Simulation summary

Hf2BN [P21/m] by AM05 => density of states within about 0.4 eV of the Fermi level 0.270 states/eV per atom
Cr2Pt6B, thin (111)-oriented layer, roughly 14 angstroms thick, using the ordered phase's crystallographic axes, outermost chromium atoms replaced by molybdenum by DFT-PBEsol => work function 5.47 eV
Zr2TaSiC4 [P3m1], (11-20) surface, 5.1 Å film by BEEF-vdW (remark: doubtful: it includes the strain energy of another functional's geometry) => surface energy 1.63 J/m²
WPt4 [I4/m], (110) surface, 4.4 Å film by DFT-HSE06 => density of states within about 0.2 eV of the Fermi level 0.639 states/eV per atom
BaSn2Te3 [P-1] by HSE12s (remark: doubtful) => mean electron mass 0.16 electron masses
ScGaAlP3 [C222] by r²SCAN+rVV10 (remark: doubtful: it includes the strain energy of another functional's geometry) => energy of formation -0.71 eV per atom
Na2Li2CaBi2 (11-20) [R-3m], 12.3-Å-thick slab by DFT (LDA) => ionization potential 3.94 eV
Hf2Co12Si7 [P-6], neutral vacancy on the hafnium sublattice (VHf) (18-fold site), 42 atoms/cell by PBEsol+DMFT => largest lasting moment of a d shell in the paramagnet 0.295 μB, largest instantaneous moment of a d shell 1.478 μB
Tl2HgSe2 [P21/c] by CAM-B3LYP => calculated widest gap near the Fermi level 3.490 eV, calculated gap between filled and empty levels 3.490 eV
Cr3Si-type triniobium aluminide, substitutional lithium impurity at the aluminum site (LiAl), 6.25% Li substitution by OFR2 => density of states within about 0.4 eV of the Fermi level 1.259 states/eV per atom
SrPbSe2 (110) [P4/mmm], 18.4-Å-thick slab by DFT-r2SCAN (remark: doubtful) => surface energy 0.21 J/m²
Ge2SnF8 [C2/m] by r²SCAN+rVV10 => lattice constant a 9.183 Å, lattice constant b 7.176 Å, lattice constant c 5.089 Å
wurtzite-stannite copper zinc silicon selenide, substitutional lead impurity at the zinc site (PbZn), 1/4 substitution by DFT (LDA) (remark: doubtful: it includes the strain energy of another functional's geometry) => substitution energy 1.25 eV
Zr3MoAl2N2 [P3m1], substitutional bismuth impurity at the zirconium site (BiZr) (site 1 of 3), 1/12 substitution by DFT-PBEsol => density of states within about 0.4 eV of the Fermi level 0.417 states/eV per atom
In5AlAs6 [R3] by DFT-HSE06 => volume 27.4 Å³ per atom
Zn4S2SeTe [Pm], substitutional phosphorus impurity at the sulfur site (PS) (site 1 of 2), -2.4% in-plane biaxial strain, (001)-oriented (hexagonal parent {10-10}), doping level 1 in 8 by DFT-HSE06 (remark: doubtful: it includes the strain energy of another functional's geometry) => substitution energy 2.20 eV
PtNb2S6, neutral vacancy on the niobium sublattice (VNb) in a sheet, 27-atom simulation cell, with respect to the elemental phases by PET-OMAD-S (machine-learned potential) => defect formation energy 6.36 eV
SrCaGa2 (010) [Amm2], 8.5-Å-thick slab by DFT-PBEsol => density of states within about 0.2 eV of the Fermi level 0.645 states/eV per atom
InSbO3 (11-20) [R3m], 8.9-Å-thick slab by DFT-r2SCAN (remark: doubtful: it includes the strain energy of another functional's geometry) => surface energy 0.97 J/m²
Ba2AuSb [P4/mmm], substitutional strontium impurity at the barium site (SrBa), 25% Sr substitution by DFT-HSE06 => density of states within about 0.4 eV of the Fermi level 0.288 states/eV per atom
Sr2Zn2InGa5 [C2] by PET-OMat-S (machine-learned potential) => energy of formation -0.37 eV per atom
Zn5SSe2Te2 [Cm] by HISS => calculated band gap 2.34 eV
Ba3Au3Ag2 [P21/m] by DFT-PBEsol => density of states within about 0.4 eV of the Fermi level 0.441 states/eV per atom
Mg2ZrRh [I4/mmm] by DFT-PBEsol => elastic constant C33 109.9 GPa, elastic constant C44 54.99 GPa, Poisson's ratio (Hill average) 0.265, longitudinal speed of sound in a polycrystal 5.120 km/s, transverse speed of sound in a polycrystal 2.895 km/s, elastic Debye temperature 358.8 K